First-principles data

compound  system  functional  remark  SD of the initial-state Ta 4f CLS over atomic sites [eV]
monoclinic HfO2(001) between TaC(001) electrodes  mean line of the regular Ta atoms inside the electrode in a stack  PBEsol on r2SCAN geometries  one small model of the interface  0.02